{"formula": "gaseous Ba(OH)2", "case": "name: dihydroxobarium", "xc": "ωB97M-V without VV10//ωB97X-D3(BJ)", "dipole moment μ [D]": 4.23}
{"formula": "splitting of surface-bound PF into adsorbed fluorine and phosphorus atoms on Si-terminated Mo₃Si(110)", "xc": "rev-vdW-DF2", "remark": "not checked against measurements", "ΔEr (each adsorbed species calculated separately) [eV]": -1.30}
{"formula": "a-InGaZnO (In:Ga:Zn = 5:1:3)", "case": "Zn atom (with a share of the trapped electrons; neighbours O at 2.00, 2.05 and 2.46 Å; nearest metal Zn at 2.51 Å; 1.84 Å from the defect) at an O vacancy (charge 0; the missing O was bonded to 2 In and 2 Zn; nearest metals Zn at 1.7 Å, Zn at 1.8 Å, In at 2.4 Å, In at 2.7 Å and Zn at 2.7 Å)", "xc": "LAK on r2SCAN geometries", "remark": "such values missed their lab check; a learned potential made the glass", "C_Q (e²qQ/h) of ⁶⁷Zn [MHz]": 31.4, "ηQ": 0.64}
{"formula": "aqueous-phase [SnF(OH)(H₂O)₂]", "case": "see-saw coordination, S = 0 state", "xc": "B3LYP-D4/C-PCM with no outer waters", "maximum harmonic vibrational wavenumber [cm^-1]": 3823}
{"formula": "amorphous oxide of In and Ga in the atomic ratio 3:1", "case": "Ga atom (bonded to 5 O; to 4 O without the defect; 3.88 Å from the defect) at an O vacancy (charge +2; the missing O was bonded to 3 In and 1 Ga; nearest metals Ga at 1.9 Å, In at 2.3 Å, In at 2.5 Å, In at 2.5 Å and In at 3.4 Å)", "xc": "DFT-r2SCAN", "remark": "such values missed their lab check; a learned potential made the glass; includes a lasting rearrangement of the glass", "⁷¹Ga QCC (C_Q) [MHz]": -25.4, "ηQ": 0.39}
{"formula": "Al₃Ti", "sg": "I4/mmm, no. 139", "case": "random vacancies on the Ti sublattice, tetragonal D022, Ti-site defect fraction 25%, equivalent to 6.2 in every 100 lattice sites", "xc": "DFT-PBEsol", "mass per unit volume [g/cm3]": 3.15, "volumetric strain with respect to the ideal crystal with an equal number of sites (error bar of at least 0.5 percentage points) [%]": -1.0}
{"formula": "loss of H₂O from gas-phase SnCl₄(OH₂)⁺ to form SnCl₄⁺", "xc": "ωB97M-V//ωB97X-D3(BJ)", "remark": "not checked against measurements", "0 K dissociation energy [eV]": 1.25}
{"formula": "diamond cubic Si", "case": "substitutional bismuth, spin-polarized, total moment 0 μB at charge state +1 and 1 μB at charge state 0", "xc": "HISS", "remark": "depends on the cell's size; such values missed their lab check", "Eem for hole capture at q = 0 (vertical, if radiative) [eV]": 1.39, "E_opt (vertical), hole photoionization to the valence band from charge +1 [eV]": 1.41}
{"formula": "gaseous BH2(AsH3)", "case": "name: (arsine)dihydridoboron", "xc": "ωB97M-V without VV10//ωB97X-D3(BJ)", "remark": "not checked against measurements", "average static electronic dipole polarizability [Å3]": 8.68}
{"formula": "amorphous oxide of In and Ga in the atomic ratio 1:5", "case": "O atom (neighbours Ga at 1.82 Å (which has 4 O), Ga at 1.85 Å (4 O), In at 2.10 Å (4 O); 2.69 Å from the defect) at an O vacancy holding one H (charge 0; as H on metal; the missing O was bonded to 1 In and 2 Ga; nearest metals Ga at 1.8 Å, In at 2.1 Å, Ga at 2.7 Å, Ga at 3.5 Å and Ga at 3.6 Å)", "xc": "HSE06 on r2SCAN geometries", "remark": "a learned potential made the glass; it may ionize in a larger cell; this form is never the stable one in HSE06", "atomic s spin population ρs in the PAW sphere [electrons]": 0.015, "np↑ − np↓ within the atomic PAW sphere [electrons]": 0.045}
{"formula": "a-InGaZnO (In:Ga:Zn = 1:1:4)", "case": "O atom (neighbours Ga at 1.82 Å (which has 3 O), In at 2.07 Å (5 O), Zn at 2.11 Å (4 O); 4.0 Å from the defect) at an O vacancy holding one H (charge 0; as H on metal; the missing O was bonded to 2 Ga and 2 Zn; nearest metals Zn at 1.4 Å, Ga at 1.9 Å, Ga at 2.3 Å, Zn at 2.6 Å and Zn at 3.0 Å)", "xc": "HSE06 on r2SCAN geometries", "remark": "not checked against measurements; a learned potential made the glass; this form is never the stable one in HSE06", "one-third of the trace of the ¹⁷O hyperfine tensor [MHz]": -38.8, "smallest-magnitude principal component of the oxygen-17 hyperfine interaction [MHz]": -15.7, "¹⁷O hyperfine coupling Ayy (intermediate-magnitude principal value) [MHz]": -16.6, "¹⁷O hyperfine tensor eigenvalue of greatest magnitude [MHz]": -84.1}
{"formula": "La-substituted rutile TiO₂ with interstitial lithium (8-f.u. supercell, 1 La_Ti, 1 Li_i)", "case": "minimum-energy configuration among those examined, no residual stress, sp. gr. P1, rutile parent-cell axes (a ≤ b)", "xc": "DFT (LDA)", "remark": "the same calculation in PBEsol on the r2SCAN+rVV10 structure missed its lab check; the rutile cell is partly reconstructed", "high-frequency dielectric constant along a": 5.35, "electronic dielectric constant ε∞ along b": 5.46, "clamped-ion dielectric constant in the c direction": 6.53}